Simulation summary

HfSnSSe3 in P3m1 by r2SCAN+D3(BJ) => lattice constant a 3.744 Å, lattice constant c 12.27 Å, density 6.311 g/cm³, mean distance to the nearest neighbour 2.644 Å, shortest distance from Hf to its first shell of neighbours 2.661 Å, longest distance from Hf to its first shell of neighbours 2.664 Å
Au5Ga in R32 by DFT-PBEsol => lattice constant a 4.995 Å, lattice constant c 14.02 Å, density 17.34 g/cm³, mean distance to the nearest neighbour 2.859 Å, shortest distance from Ga to its first shell of neighbours 2.867 Å, longest distance from Ga to its first shell of neighbours 2.884 Å